## interstitial S atom at the asymmetric Σ75 interface joining (3 -4 0) and (2 -11 10) faces of fcc Cu grains, 52.2° misorientation, site at rank 57 of 62 in descending stability according to a machine-learned interatomic potential, solute atoms per area 1.04 nm⁻²
GGA-PBEsol results
remark: not checked against measurements; it moved off that site as it relaxed; may depend on the cell's size
segregation energy vs. lowest-energy bulk site in Cu (E_seg < 0: bound): -0.81 eV